Computed values

* tetragonal MgAuGa$_{5}$ (space group No. 123): r²SCAN width of the hyperbolic region 0.00 eV, interband ε$_{2}$ averaged over 800–2500 nm 73
* hexagonal Nb$_{3}$NiAl$_{3}$Si$_{2}$ (space group No. 189): r²SCAN width of the hyperbolic region 0.00 eV, interband ε$_{2}$ averaged over 800–2500 nm 42
* tetragonal SrRuGa (space group No. 129): r²SCAN width of the hyperbolic region 0.00 eV, interband ε$_{2}$ averaged over 800–2500 nm 9.4
* triclinic C$_{12}$H$_{16}$AuS$_{8}$ (space group No. 1): r2SCAN+rVV10 width of the hyperbolic region 0.07 eV, interband ε$_{2}$ averaged over 800–2500 nm 1.0
* tetragonal Y$_{2}$PdZn (space group No. 123): r²SCAN width of the hyperbolic region 0.00 eV, interband ε$_{2}$ averaged over 800–2500 nm 23
* MgRh4Zn5 (space group C2/m): r²SCAN width of the hyperbolic region 0.00 eV, interband ε$_{2}$ averaged over 800–2500 nm 29
* Ca2Pd3AgGe4 (space group P-4m2): r²SCAN width of the hyperbolic region 0.00 eV, interband ε$_{2}$ averaged over 800–2500 nm 37
* orthorhombic Ta$_{3}$SiN (space group No. 63): r²SCAN width of the hyperbolic region 0.00 eV, interband ε$_{2}$ averaged over 800–2500 nm 47
* rhombohedral La$_{2}$Ni$_{5}$Zn$_{2}$ (space group No. 166): r²SCAN width of the hyperbolic region 0.00 eV, interband ε$_{2}$ averaged over 800–2500 nm 53
* tetragonal Zn$_{11}$In (space group No. 141): r²SCAN width of the hyperbolic region 0.00 eV, interband ε$_{2}$ averaged over 800–2500 nm 97
* CaLa2Rh2 (space group P4/mbm): r²SCAN width of the hyperbolic region 0.00 eV, interband ε$_{2}$ averaged over 800–2500 nm 37
* monoclinic Y$_{6}$Te$_{3}$Se$_{2}$S (space group No. 12): r2SCAN+rVV10 width of the hyperbolic region 0.00 eV, interband ε$_{2}$ averaged over 800–2500 nm 22
* tetragonal Y$_{5}$Ir$_{4}$Sn (space group No. 123): r²SCAN width of the hyperbolic region 0.00 eV, interband ε$_{2}$ averaged over 800–2500 nm 49
* LaIr2In7 (space group I4/mmm): r²SCAN width of the hyperbolic region 0.00 eV, interband ε$_{2}$ averaged over 800–2500 nm 32
* orthorhombic Sr$_{6}$PdPt (space group No. 38): r2SCAN+rVV10 width of the hyperbolic region 0.00 eV, interband ε$_{2}$ averaged over 800–2500 nm 32
* monoclinic MgZr$_{6}$Zn$_{2}$ (space group No. 12): r²SCAN width of the hyperbolic region 0.00 eV, interband ε$_{2}$ averaged over 800–2500 nm 49
* rhombohedral NaZr$_{2}$AsTe$_{2}$ (space group No. 166): r2SCAN+rVV10 width of the hyperbolic region 0.93 eV, interband ε$_{2}$ averaged over 800–2500 nm 5.1
* tetragonal SrRhCuGe$_{2}$ (space group No. 119): r²SCAN width of the hyperbolic region 0.00 eV, interband ε$_{2}$ averaged over 800–2500 nm 23
* tetragonal Sr$_{2}$Rh$_{4}$ZnGe$_{3}$ (space group No. 115): r²SCAN width of the hyperbolic region 0.00 eV, interband ε$_{2}$ averaged over 800–2500 nm 39
* hexagonal Ti$_{6}$BP$_{2}$ (space group No. 189): r²SCAN width of the hyperbolic region 0.00 eV, interband ε$_{2}$ averaged over 800–2500 nm 38
* TiNb2In (space group P4/mmm): r²SCAN width of the hyperbolic region 0.00 eV, interband ε$_{2}$ averaged over 800–2500 nm 44
* tetragonal Sr$_{2}$Pd$_{3}$GaGe$_{4}$ (space group No. 115): r²SCAN width of the hyperbolic region 0.00 eV, interband ε$_{2}$ averaged over 800–2500 nm 36
* orthorhombic Li$_{6}$Au$_{5}$Cd (space group No. 71): r²SCAN width of the hyperbolic region 0.00 eV, interband ε$_{2}$ averaged over 800–2500 nm 27
* SrRh5Sb3 (space group Cmcm): r²SCAN width of the hyperbolic region 0.00 eV, interband ε$_{2}$ averaged over 800–2500 nm 37